zinc-blende TaN in F-43m by PET-MAD-S 1.6 (machine-learned potential) -> energy relative to the WC-type phase 508.4 meV per atom
cubic MoC in Fm-3m by DFT (LDA) (remark: doubtful: it includes the strain energy of another functional's geometry) -> energy relative to the WC-type phase 303.3 meV per atom